| compound | system | theory | remark | thermodynamic transition level ε(+1/-1) relative to the valence band maximum of amorphous In3GaZn2O8 [eV] |
|---|---|---|---|---|
| In on Hf's site near the interface of amorphous HfO2 on amorphous In3GaZn2O8 | 0.0 Å into the amorphous In3GaZn2O8 from interface 1, at a site bonded to 6 O | HISS | one site in one model; involves a charge at which the stack's own anions bond to each other; the same calculation in HSE06 missed its lab check | 1.63 |